Calculated properties

RuNi3Pt2 in Amm2 by SevenNet-0 (machine-learned potential) → isotropic shear modulus μ (Hill approximation) 55.04 GPa, Hill Young's modulus EH 153.4 GPa, maximum phonon frequency at Γ (simulation cell) 230.2 cm-1, mixing enthalpy with respect to Amm2 RuNi₅ and Amm2 RuPt₅ -3.760 meV per atom, ν_VRH 0.394, isotropic aggregate VP 4.743 km/s
NbRhCuIn in F-43m, (110) surface, 11.1 Å film by vdW-DF-cx (remark: doubtful: it includes the strain energy of another functional's geometry) → γ_surf 2.02 J/m^2
Mg4Sc5Ni in P4/mmm, Cd substituting for Mg (site 1 of 2), 12.5% Cd by MS-B86bl (remark: doubtful: a missing or small moment may come from starting with too little spin, or none) → total spin magnetic moment of the cell 0.002 Bohr magnetons, largest atomic spin magnetic moment 0.001 Bohr magnetons
Ta6Co7 in R-3m by EAM (force field) → lowest optical phonon frequency at Γ (imaginary shown as negative) 50.85 cm-1
Cr₂MnO₈ in P-3, 2D slab, 1 ML by hybrid DFT (HSE06) → electron band mass 3.00 m_0
BaGa3 in P63/mmc by DFT (PBEsol) → lowest optical phonon frequency at Γ (imaginary shown as negative) 46.78 cm-1
PdTaTiHf(110) surface in P4mm, 11.4 Å thick by WC → near-Fermi-level density of states (DOS, window half-width ≈ 0.2 eV) 1.182 states/eV per atom
Ga₇Fe₅Sc in Cm, neutral Fe monovacancy (next to 4 Fe and 6 Ga), supercell size: 26 atoms by DFT (r2SCAN) → average outward displacement of the defect's nearest neighbors -0.015 Å, largest atomic shift in the host crystal 0.079 Å
In₄Au₂Pd in P-1 by DFT (PBEsol) → cell volume per atom 21.2 Å^3/atom
ordered BaGeAs₁.₅P₀.₅ in C2 by PBEsol+D3(BJ) → ΔHf -0.64 eV per atom
Pt₃Sn₂SSe₉ in P3m1, neutral Se monovacancy (site 7 of 9), supercell size: 45 atoms, reference: pure elements by r²SCAN+D3(BJ) → defect formation energy 1.55 eV
RuB in Immm, (100) surface, 8.7 Å film by r²SCAN+SOC → near-Fermi-level density of states (DOS, window half-width ≈ 0.2 eV) 0.412 states/eV per atom
YNiGa in Pnma by HSE12 → near-Fermi-level density of states (DOS, window half-width ≈ 0.4 eV) 0.459 states/eV per atom
ordered Sn₀.₈Ge₀.₂Se₂ in P-3m1, Sn-site Pb (site 2 of 2), sublattice concentration 1/12 by r²SCAN+D3(BJ) → length of lattice vector a 3.790 Å, c 30.95 Å, ⟨d⟩ from the doped site to its 6 NNs 2.784 Å, volume change per atom 0.295 %
MnIr₂Te₆(010) surface in C2/m, 7.9 Å thick by DFT (PBEsol) → near-Fermi-level density of states (DOS, window half-width ≈ 0.2 eV) 0.566 states/eV per atom, spin polarisation of the electronic states near the Fermi level -0.23 %, largest atomic spin magnetic moment 3.236 Bohr magnetons
CoCuS₂ in R-3m by hybrid DFT (HSE06) → calculated energy gap 1.32 eV
MnCa₅P₄ in Cm by DFT (PBEsol) (remark: not the ground state; without LO-TO splitting) → ω_max(Γ) 294 cm-1
Ga₄Ba₃Si₂ in C2/m, neutral Si interstitial, supercell size: 27 atoms, reference: pure elements by BEEF-vdW (remark: doubtful: it includes the strain energy of another functional's geometry) → defect formation energy 1.20 eV
BaMgCu2 in P63/mmc, (11-20) surface, 9.0 Å film by HSE12 → near-Fermi-level density of states (DOS, window half-width ≈ 0.2 eV) 0.398 states/eV per atom
Pd₇ZrAs₂ in I4/mmm, Zr-site Ta, sublattice concentration 1/5 by DFT (PBEsol) → near-Fermi-level density of states (DOS, window half-width ≈ 0.4 eV) 0.438 states/eV per atom
BiBaLi(100) surface in P4/nmm, 14.9 Å thick by HISS → calculated energy gap 1.28 eV
ZnTa₂Ti₂(010) surface in Fmmm, 8.7 Å thick by SOGGA → near-Fermi-level density of states (DOS, window half-width ≈ 0.2 eV) 1.373 states/eV per atom
Sc₃O(10-10) surface in R-3c, 8.1 Å thick by DFT (r2SCAN) → near-Fermi-level density of states (DOS, window half-width ≈ 0.2 eV) 1.084 states/eV per atom
CuCoTi₆(100) surface in I4/mmm, 6.3 Å thick by r²SCAN+rVV10 → E_vac − EF 4.10 eV